According to HSE06 + SOC, the Zn0.1875Mg0.8125Se0.8125Te0.1875/In0.4375Al0.25Ga0.3125As0.25P0.125Sb0.625 interface on a (110) GaSb substrate (remark: this method failed a lab check: barrier for electrons) has an electron barrier from the first layer into the second of -0.287 eV.